First-principles data

According to r²SCAN, Pd3MgCa2Sb4 (P-4m2) has a ħω_p of 3.34 eV, an rms electron group velocity at E_F of 5.10 ×10⁵ m/s, a λ × ρ_0 of 24.1 ×10⁻¹⁶ Ω m², a minimum plasma frequency of 1.92 eV, a Drude plasma energy (maximum over directions) of 3.86 eV and a resistivity scaling figure of merit ρλ for the best axis of 18.5 ×10⁻¹⁶ Ω m².
According to r²SCAN, Ti2ZrB6 (P6/mmm) has a ħω_p of 3.87 eV, an rms electron group velocity at E_F of 6.90 ×10⁵ m/s, a λ × ρ_0 of 23.5 ×10⁻¹⁶ Ω m², a minimum plasma frequency of 3.74 eV, a Drude plasma energy (maximum over directions) of 3.94 eV and a resistivity scaling figure of merit ρλ for the best axis of 22.4 ×10⁻¹⁶ Ω m².
According to r²SCAN, Rh5MoSc2B2 (P4/mbm) has a ħω_p of 3.62 eV, an rms electron group velocity at E_F of 3.31 ×10⁵ m/s, a λ × ρ_0 of 13.3 ×10⁻¹⁶ Ω m², a minimum plasma frequency of 2.08 eV, a Drude plasma energy (maximum over directions) of 5.54 eV and a resistivity scaling figure of merit ρλ for the best axis of 6.11 ×10⁻¹⁶ Ω m².
According to r²SCAN, Ta4SiP (P4/mcc) has a ħω_p of 3.82 eV, an rms electron group velocity at E_F of 3.77 ×10⁵ m/s, a λ × ρ_0 of 15.3 ×10⁻¹⁶ Ω m², a minimum plasma frequency of 3.73 eV, a Drude plasma energy (maximum over directions) of 3.99 eV and a resistivity scaling figure of merit ρλ for the best axis of 14.5 ×10⁻¹⁶ Ω m².
At the r²SCAN level, Tl5Nd3 (Cmcm) shows a ħω_p of 2.71 eV, an rms electron group velocity at E_F of 3.90 ×10⁵ m/s, a λ × ρ_0 of 28.1 ×10⁻¹⁶ Ω m², a minimum plasma frequency of 2.45 eV, a Drude plasma energy (maximum over directions) of 2.86 eV and a resistivity scaling figure of merit ρλ for the best axis of 26.0 ×10⁻¹⁶ Ω m².
According to r²SCAN, Rh4ScSr2As3 (P-4m2) has a ħω_p of 2.72 eV, an rms electron group velocity at E_F of 3.83 ×10⁵ m/s, a λ × ρ_0 of 27.2 ×10⁻¹⁶ Ω m², a minimum plasma frequency of 2.64 eV, a Drude plasma energy (maximum over directions) of 2.87 eV and a resistivity scaling figure of merit ρλ for the best axis of 25.8 ×10⁻¹⁶ Ω m².
According to r²SCAN, AgZn6In (Pmm2) has a ħω_p of 7.60 eV, an rms electron group velocity at E_F of 12.1 ×10⁵ m/s, a λ × ρ_0 of 11.0 ×10⁻¹⁶ Ω m², a minimum plasma frequency of 6.70 eV, a Drude plasma energy (maximum over directions) of 8.91 eV and a resistivity scaling figure of merit ρλ for the best axis of 8.41 ×10⁻¹⁶ Ω m².
According to r2SCAN+U, Ni4Ag3YO12 (Im-3) has a ħω_p of 2.60 eV, an rms electron group velocity at E_F of 4.14 ×10⁵ m/s, a λ × ρ_0 of 33.0 ×10⁻¹⁶ Ω m² and a spin polarization of the current of 100 %.
According to r²SCAN, Pd8Mn2Ti (C2/m) has a ħω_p of 2.42 eV, an rms electron group velocity at E_F of 2.75 ×10⁵ m/s, a λ × ρ_0 of 27.2 ×10⁻¹⁶ Ω m², a minimum plasma frequency of 1.92 eV, a Drude plasma energy (maximum over directions) of 2.83 eV and a resistivity scaling figure of merit ρλ for the best axis of 21.6 ×10⁻¹⁶ Ω m².
At the r²SCAN level, NiAl6Si2 (P-62m) shows a ħω_p of 5.64 eV, an rms electron group velocity at E_F of 7.57 ×10⁵ m/s, a λ × ρ_0 of 13.1 ×10⁻¹⁶ Ω m², a minimum plasma frequency of 4.71 eV, a Drude plasma energy (maximum over directions) of 7.14 eV and a resistivity scaling figure of merit ρλ for the best axis of 9.20 ×10⁻¹⁶ Ω m².
At the r²SCAN level, GaIrEr (Pnma) shows a ħω_p of 3.67 eV, an rms electron group velocity at E_F of 4.34 ×10⁵ m/s, a λ × ρ_0 of 16.8 ×10⁻¹⁶ Ω m², a minimum plasma frequency of 2.19 eV, a Drude plasma energy (maximum over directions) of 4.75 eV and a resistivity scaling figure of merit ρλ for the best axis of 10.5 ×10⁻¹⁶ Ω m².
At the r²SCAN level, AlIrNiSc (F-43m) shows a ħω_p of 5.42 eV, an rms electron group velocity at E_F of 5.20 ×10⁵ m/s, a λ × ρ_0 of 9.32 ×10⁻¹⁶ Ω m² and a spin polarization of the current of 15 %.
According to r²SCAN, Al2IrV (Fm-3m) has a ħω_p of 5.16 eV, an rms electron group velocity at E_F of 6.28 ×10⁵ m/s, a λ × ρ_0 of 12.7 ×10⁻¹⁶ Ω m² and a spin polarization of the current of -4 %.
According to r²SCAN, Pd8Pt2Ga (C2/m) has a ħω_p of 3.95 eV, an rms electron group velocity at E_F of 2.64 ×10⁵ m/s, a λ × ρ_0 of 10.4 ×10⁻¹⁶ Ω m², a minimum plasma frequency of 3.66 eV, a Drude plasma energy (maximum over directions) of 4.16 eV and a resistivity scaling figure of merit ρλ for the best axis of 9.22 ×10⁻¹⁶ Ω m².
According to r²SCAN, Ga2Ni4YLa2 (C2/m) has a ħω_p of 2.86 eV, an rms electron group velocity at E_F of 3.13 ×10⁵ m/s, a λ × ρ_0 of 20.4 ×10⁻¹⁶ Ω m², a minimum plasma frequency of 2.20 eV, a Drude plasma energy (maximum over directions) of 3.59 eV and a resistivity scaling figure of merit ρλ for the best axis of 14.1 ×10⁻¹⁶ Ω m².
According to r²SCAN, Al3RhSc3Si2 (P-62m) has a ħω_p of 2.77 eV, an rms electron group velocity at E_F of 4.08 ×10⁵ m/s, a λ × ρ_0 of 27.6 ×10⁻¹⁶ Ω m², a minimum plasma frequency of 2.76 eV, a Drude plasma energy (maximum over directions) of 2.80 eV and a resistivity scaling figure of merit ρλ for the best axis of 23.9 ×10⁻¹⁶ Ω m².
According to r²SCAN, PtPdGe2 (P21/m) has a ħω_p of 4.74 eV, an rms electron group velocity at E_F of 7.35 ×10⁵ m/s, a λ × ρ_0 of 17.0 ×10⁻¹⁶ Ω m², a minimum plasma frequency of 4.15 eV, a Drude plasma energy (maximum over directions) of 5.16 eV and a resistivity scaling figure of merit ρλ for the best axis of 14.6 ×10⁻¹⁶ Ω m².
According to r²SCAN, Sn2Fe3S2 (R-3m) has a ħω_p of 3.95 eV, an rms electron group velocity at E_F of 4.81 ×10⁵ m/s, a λ × ρ_0 of 19.4 ×10⁻¹⁶ Ω m², a minimum plasma frequency of 3.64 eV, a Drude plasma energy (maximum over directions) of 4.10 eV and a resistivity scaling figure of merit ρλ for the best axis of 17.4 ×10⁻¹⁶ Ω m².
According to r²SCAN, Mg2Co5GaB2 (P4/mbm) has a ħω_p of 3.44 eV, an rms electron group velocity at E_F of 3.42 ×10⁵ m/s, a λ × ρ_0 of 15.3 ×10⁻¹⁶ Ω m², a minimum plasma frequency of 2.71 eV, a Drude plasma energy (maximum over directions) of 4.57 eV and a resistivity scaling figure of merit ρλ for the best axis of 9.21 ×10⁻¹⁶ Ω m².
At the r²SCAN level, ordered Mg0.25Zn0.75Ag (P4/mmm) shows a ħω_p of 8.46 eV, an rms electron group velocity at E_F of 13.4 ×10⁵ m/s, a λ × ρ_0 of 9.46 ×10⁻¹⁶ Ω m², a minimum plasma frequency of 8.25 eV, a Drude plasma energy (maximum over directions) of 8.56 eV and a resistivity scaling figure of merit ρλ for the best axis of 9.23 ×10⁻¹⁶ Ω m².
At the r²SCAN level, RuCo2La8 (C2/m) shows a ħω_p of 2.02 eV, an rms electron group velocity at E_F of 2.46 ×10⁵ m/s, a λ × ρ_0 of 31.7 ×10⁻¹⁶ Ω m², a minimum plasma frequency of 1.73 eV, a Drude plasma energy (maximum over directions) of 2.21 eV and a resistivity scaling figure of merit ρλ for the best axis of 27.6 ×10⁻¹⁶ Ω m².
At the r²SCAN level, Zr5Si3N (P63/mcm) shows a ħω_p of 2.62 eV, an rms electron group velocity at E_F of 3.68 ×10⁵ m/s, a λ × ρ_0 of 27.4 ×10⁻¹⁶ Ω m², a minimum plasma frequency of 2.24 eV, a Drude plasma energy (maximum over directions) of 3.27 eV and a resistivity scaling figure of merit ρλ for the best axis of 19.0 ×10⁻¹⁶ Ω m².
According to r²SCAN, Ga4Cu4Sr3 (Immm) has a ħω_p of 4.22 eV, an rms electron group velocity at E_F of 5.32 ×10⁵ m/s, a λ × ρ_0 of 15.3 ×10⁻¹⁶ Ω m², a minimum plasma frequency of 2.81 eV, a Drude plasma energy (maximum over directions) of 4.96 eV and a resistivity scaling figure of merit ρλ for the best axis of 11.2 ×10⁻¹⁶ Ω m².
At the r2SCAN+U level, MnCu4Cl6F (F-43m) shows a ħω_p of 0.68 eV, an rms electron group velocity at E_F of 0.74 ×10⁵ m/s, a λ × ρ_0 of 95.1 ×10⁻¹⁶ Ω m² and a spin polarization of the current of 100 %.
According to r²SCAN, Al9Au4Y11 (Cmmm) has a ħω_p of 2.71 eV, an rms electron group velocity at E_F of 3.46 ×10⁵ m/s, a λ × ρ_0 of 26.0 ×10⁻¹⁶ Ω m², a minimum plasma frequency of 1.78 eV, a Drude plasma energy (maximum over directions) of 3.94 eV and a resistivity scaling figure of merit ρλ for the best axis of 13.1 ×10⁻¹⁶ Ω m².
At the r²SCAN level, In3Rh2RuMg3 (P-62m) shows a ħω_p of 4.36 eV, an rms electron group velocity at E_F of 5.88 ×10⁵ m/s, a λ × ρ_0 of 15.6 ×10⁻¹⁶ Ω m², a minimum plasma frequency of 3.79 eV, a Drude plasma energy (maximum over directions) of 4.62 eV and a resistivity scaling figure of merit ρλ for the best axis of 14.1 ×10⁻¹⁶ Ω m².
At the r²SCAN level, Al6AuCuTh2 (P4mm) shows a ħω_p of 2.76 eV, an rms electron group velocity at E_F of 3.66 ×10⁵ m/s, a λ × ρ_0 of 26.1 ×10⁻¹⁶ Ω m², a minimum plasma frequency of 2.58 eV, a Drude plasma energy (maximum over directions) of 2.84 eV and a resistivity scaling figure of merit ρλ for the best axis of 25.1 ×10⁻¹⁶ Ω m².
According to r²SCAN, Pd5Mn2Si (Pbam) has a ħω_p of 2.94 eV, an rms electron group velocity at E_F of 4.69 ×10⁵ m/s, a λ × ρ_0 of 29.1 ×10⁻¹⁶ Ω m², a minimum plasma frequency of 2.72 eV, a Drude plasma energy (maximum over directions) of 3.08 eV and a resistivity scaling figure of merit ρλ for the best axis of 25.5 ×10⁻¹⁶ Ω m².
At the r²SCAN level, Y2NiRhGa4 (Amm2) shows a ħω_p of 3.93 eV, an rms electron group velocity at E_F of 4.54 ×10⁵ m/s, a λ × ρ_0 of 15.7 ×10⁻¹⁶ Ω m², a minimum plasma frequency of 2.93 eV, a Drude plasma energy (maximum over directions) of 4.87 eV and a resistivity scaling figure of merit ρλ for the best axis of 10.5 ×10⁻¹⁶ Ω m².
According to r²SCAN, Sr2ZnGa4Al3 (P-4m2) has a ħω_p of 4.40 eV, an rms electron group velocity at E_F of 8.68 ×10⁵ m/s, a λ × ρ_0 of 23.8 ×10⁻¹⁶ Ω m², a minimum plasma frequency of 2.31 eV, a Drude plasma energy (maximum over directions) of 5.13 eV and a resistivity scaling figure of merit ρλ for the best axis of 18.1 ×10⁻¹⁶ Ω m².
At the r²SCAN level, ZrScCSe (P-6m2) shows a ħω_p of 3.21 eV, an rms electron group velocity at E_F of 3.63 ×10⁵ m/s, a λ × ρ_0 of 18.1 ×10⁻¹⁶ Ω m², a minimum plasma frequency of 1.19 eV, a Drude plasma energy (maximum over directions) of 3.84 eV and a resistivity scaling figure of merit ρλ for the best axis of 13.0 ×10⁻¹⁶ Ω m².
At the r²SCAN level, Pt3FeSc4 (P4/mmm) shows a ħω_p of 5.66 eV, an rms electron group velocity at E_F of 5.59 ×10⁵ m/s, a λ × ρ_0 of 9.96 ×10⁻¹⁶ Ω m², a minimum plasma frequency of 4.72 eV, a Drude plasma energy (maximum over directions) of 6.08 eV and a resistivity scaling figure of merit ρλ for the best axis of 8.18 ×10⁻¹⁶ Ω m².